Calculated properties

- Zr$_{3}$VMo$_{2}$Ge$_{4}$ in Amm2, No. 38: r2SCAN bulk modulus B$_{0}$ 166 GPa
- chalcopyrite CuGaS$_{2}$ in I$\bar{4}$2d, No. 122, tellurium replacing sulfur (Te$_\text{S}$), on 1 of 16 sublattice sites: r2SCAN ΔE$_{sub}$ 1.28 eV
- La$_{2}$AlSi in P2$_{1}$/m, No. 11, (100) facet, 5.8-Å-thick slab: LDA computed band gap E$_{g}$ 0.00 eV
- hexagonal close-packed Ni, (11$\bar{2}$0) facet, 3.7-Å-thick slab: PBEsol computed band gap E$_{g}$ 0.00 eV; vs observed: bulk Ni (phase not stated): band gap 0 eV (a metal, no gap)
- Cs$_{2}$SnBr$_{2}$Cl$_{4}$ in I4/mmm, No. 139, tellurium replacing bromine (Te$_\text{Br}$), on 1 of 8 sublattice sites: PBEsol ΔE$_{sub}$ 2.72 eV
- Sr$_{2}$Pt$_{3}$AgAl$_{4}$ in P$\bar{4}$m2, No. 115, neutral aluminum vacancy defect (Vac$_\text{Al}$) (site 2 of 3), supercell size: 30 atoms: PBEsol DOS near E$_{F}$ (about ±0.4 eV) 0.521 states/eV per atom
- WCr, slab cut parallel to the (001) plane, film thickness ~12 Å: HSE06 computed band gap E$_{g}$ 0.00 eV
- Zr$_{6}$Ru$_{5}$Pd in Immm, No. 71, (001) facet, 20.7-Å-thick slab: vdW-DF3-opt2 DOS near E$_{F}$ (about ±0.2 eV) 0.667 states/eV per atom